DFT results

Crystal, Symmetry, Method, Result
La8Bi5Sb, I-4, r2SCAN+rVV10, average net Bader charge per La atom 1.28 e; average net Bader charge per Bi atom -1.69 e; average net Bader charge per Sb atom -1.80 e
ScZrIn, "P63/mmc, No. 194", r2SCAN, C_abs/V of a small sphere in water (400–700 nm) 16 μm²/μm³; C_abs/V of a small sphere in water (700–1350 nm) 5.2 μm²/μm³
CrRuPt2, "P4/mmm, No. 123", r2SCAN, real relative permittivity (n² − k²) at 633 nm -2.3; ε2 at 633 nm 32
La2RuIrB2N2, "P-4m2, No. 115", r2SCAN, La 5d projected DOS at the Fermi level (states/eV per La atom) 0.23; La 4f projected DOS at the Fermi level (states/eV per La atom) 0.031; Ru 4d projected DOS at the Fermi level (states/eV per Ru atom) 0.74; Ir 5d projected DOS at the Fermi level (states/eV per Ir atom) 0.49; B 2p projected DOS at the Fermi level (states/eV per B atom) 0.18; N 2p projected DOS at the Fermi level (states/eV per N atom) 0.055